DFT results

When a substitutional zinc impurity in diamond (C) is calculated with r²SCAN, the d$_{min}$(Zn–C), q = -2 is 1.78 Å and the off-center displacement of Zn (charge state -2) is 0.00 Å. When a zinc substitutional on silicon in β-SiC is calculated with HSE, the d$_{min}$(Zn–C), q = +1 is 2.06 Å, the off-center displacement of Zn (charge state +1) is 0.01 Å, the d$_{min}$(Zn–C), q = 0 is 1.98 Å, the off-center displacement of Zn (charge state 0) is 0.07 Å, the d$_{min}$(Zn–C), q = -1 is 2.01 Å and the off-center displacement of Zn (charge state -1) is 0.08 Å.